r2SCAN predicts that Mn2Fe2Co (R-3m) has a density of 7.35 g cm⁻³, a decomposition energy ΔEd (compound minus competing phases) of 203 meV/atom, an atomization energy per atom of 4.04 eV per atom and a N(EF) of 0.53 per eV per atom.

r2SCAN+rVV10 gives Sb4As2Te3 (P3m1) a density of 6.50 g cm⁻³, a decomposition energy ΔEd (compound minus competing phases) of 41 meV/atom, an atomization energy per atom of 2.79 eV per atom and a N(EF) of 0.06 per eV per atom.

r2SCAN+rVV10 gives BaSn2Sb2 (Pnma) a density of 6.06 g cm⁻³, a decomposition energy ΔEd (compound minus competing phases) of 33 meV/atom, an atomization energy per atom of 3.46 eV per atom and a N(EF) of 0.06 per eV per atom.

r2SCAN gives Ni3Mo8N12 (P-31m) a density of 8.11 g cm⁻³, a decomposition energy ΔEd (compound minus competing phases) of 1 meV/atom, an atomization energy per atom of 5.52 eV per atom and a N(EF) of 0.15 per eV per atom.

r2SCAN gives Nb2Fe (Cmcm) a density of 8.44 g cm⁻³, a decomposition energy ΔEd (compound minus competing phases) of 104 meV/atom, an atomization energy per atom of 5.76 eV per atom and a N(EF) of 0.92 per eV per atom.

SCAN gives Sc2(CN2)3 (scandium carbodiimide) (R-3c) a density of 2.36 g cm⁻³.

r2SCAN gives Sr5PtC2S2 (Cm) a density of 4.24 g cm⁻³, a decomposition energy ΔEd (compound minus competing phases) of 30 meV/atom, an atomization energy per atom of 4.80 eV per atom and a N(EF) of 0.11 per eV per atom.

r2SCAN+U predicts that Ni2ZrO5 (Pnnm) has a density of 6.22 g cm⁻³ and a decomposition energy ΔEd (compound minus competing phases) of 162 meV/atom.